At the PBEsol level, neutral V_Si (site 3 of 8) in GeSi2 in Cm (36-atom supercell) shows a mean outward shift of the defect site's first shell of neighbours of -0.193 Å and a largest shift of a host atom of 0.279 Å.